At the r2SCAN meta-GGA level, the 90 O atoms in amorphous In-Ga-Zn oxide (In:Ga:Zn = 2:1:3) (defect-free, quenched sample 2) (remark: not checked against measurements; a learned potential made the glass) shows an initial-state contribution to the oxygen 1s binding-energy shift, averaged over the 3 sites bonded to 1 gallium and 2 zinc atoms and referenced to the average of all oxygen sites of -0.21 eV, an initial-state contribution to the oxygen 1s binding-energy shift, averaged over the 3 sites bonded to 1 gallium and 3 zinc atoms and referenced to the average of all oxygen sites of 0.18 eV, an initial-state contribution to the oxygen 1s binding-energy shift, averaged over the 10 sites bonded to 2 indium and 1 gallium atoms and referenced to the average of all oxygen sites of -0.07 eV, an average O 1s binding energy of the 6 atoms bound to 2 In, 1 Ga and 1 Zn relative to that of all O atoms (initial-state approximation) of 0.21 eV, an initial-state contribution to the oxygen 1s binding-energy shift, averaged over the 3 sites bonded to 2 indium and 1 zinc atoms and referenced to the average of all oxygen sites of -0.40 eV and an initial-state contribution to the oxygen 1s binding-energy shift, averaged over the 14 sites bonded to 2 indium and 2 zinc atoms and referenced to the average of all oxygen sites of -0.08 eV.